{"formula": "α-quartz SiO2", "sg": "P3_221, #154", "case": "N in an interstitial position (N(i)), net spin 1 μB at charge -2 and 0 μB at charge -3, in a metastable form at charge -3", "xc": "HISS", "remark": "one charge is never the lowest (negative U); an unsure charge correction; such values missed their lab check", "vertical photoionization energy for electron emission from charge state -3 [eV]": 3.69, "E_em^vert (h⁺ capture, initial q = -3) [eV]": 5.29}
{"formula": "m-HfO2", "case": "B in an interstitial position (B(i)), net spin 1 μB at charge -2 and 0 μB at charge -3, in a metastable form at charge -3", "xc": "HSE06", "remark": "one charge is never the lowest (negative U); such energies were too low in their lab check", "vertical photoionization energy for electron emission from charge state -3 [eV]": 1.94}
{"formula": "InGaZnO4", "sg": "P2/m", "case": "Pt on Ga's site, with its cations ordered, net spin 1 μB at charge 0 and 0 μB at charge -1", "xc": "DD-r2SCAN", "remark": "such values missed their lab check", "vertical photoionization energy for electron emission from charge state -1 [eV]": 2.41, "E_em^vert (h⁺ capture, initial q = -1) [eV]": 1.67}
{"formula": "beta-Si3N4", "case": "substitutional P on the N site (P(N)), on the N site with 3 Si neighbours at a mean 1.74 Å, net spin 1 μB at charge -1 and 0 μB at charge -2, in a metastable form at charge -2", "xc": "HSE06", "remark": "one charge is never the lowest (negative U); such energies were too low in their lab check", "vertical photoionization energy for electron emission from charge state -2 [eV]": 2.55, "E_em^vert (h⁺ capture, initial q = -2) [eV]": 3.21}
{"formula": "α-Al2O3", "case": "substitutional Ru on the Al site (Ru(Al)), net spin 1 μB at charge -4 and 0 μB at charge -5", "xc": "r²SCAN", "remark": "one charge is never the lowest (negative U); an unsure charge correction; such energies were too low in their lab check", "vertical photoionization energy for electron emission from charge state -5 [eV]": 1.68, "E_em^vert (h⁺ capture, initial q = -5) [eV]": 5.47}